Compound  Case  Functional  Remark  Result
Ir(111), with a quarter layer of O in fcc hollows (2×2)  Hf atom (bonded to 4 Cl, and to O of the surface) of intact adsorbed HfCl4, coverage 0.98 per nm²  PBEsol ΔSCF on r²SCAN+rVV10 geometries  not checked against measurements; less sure for a transition metal in a compound  Hf 4f7/2 binding energy shift relative to Hf bonded to 4 Cl in gas-phase HfCl$_4$, with the work function of the adsorbate-free surface added -2.28 eV
HfO$_2$(-111) (monoclinic, clean surface)  surface Hf atom (bonded to 6 O, and to F of the adsorbate; 0.9 Å below the adsorbate-free surface's top heavy atom; one of 2 alike) beside intact adsorbed octafluorocyclobutane, coverage = 0.76/nm2  r²SCAN ΔSCF on r²SCAN+rVV10 geometries  its lab check passed, but had no case like this; less sure for a transition metal in a compound  Hf 4f7/2 binding energy shift relative to the substrate peak -0.04 eV; Hf 4f7/2 XPS shift due to initial-state effects, measured from the substrate's own peak -0.19 eV; Hf 4f7/2 core-level shift from the substrate line (final-state part only) 0.15 eV
Ru(0001) slab with an ordered (2×2) overlayer of O adatoms in threefold hcp positions (¼ monolayer)  Hf atom (bonded to 10 C and 2 Cl, and to O of the surface) of intact adsorbed HfCp2Cl2, coverage = 0.99/nm2  PBEsol ΔSCF on r²SCAN+rVV10 geometries  not checked against measurements; less sure for a transition metal in a compound  core-level Hf 4f7/2 binding-energy shift (relative to Hf bonded to 2 Cl and 10 C in gaseous HfCp2Cl2, after adding the adsorbate-free surface's work function) -0.46 eV
(0001) face of hexagonal-phase La$_2$O$_3$ after hydroxylation, with OH at an areal density of 10.0 nm⁻²  Hf atom (in C4H12HfN2; bonded to 2 N, and to 3 O of the surface) of the adsorbed product of the step O-H* + O-Hf(NMe2)3* → (O)2Hf(NMe2)2* + HNMe2 (earlier: Hf(NMe2)4 binds at O-H and loses NMe2 as HNMe2), coverage = 0.83/nm2  PBEsol ΔSCF on r²SCAN+rVV10 geometries  not checked against measurements; one of several forms of this termination; the surface is metastable, as it has a lower form; the product may have lower forms; a little less sure, as it converged slowly; less sure for a transition metal in a compound  Hf 4f7/2 core-level binding energy shift relative to hafnium bonded to 4 nitrogen atoms in gas-phase tetrakis(dimethylamido)hafnium -1.72 eV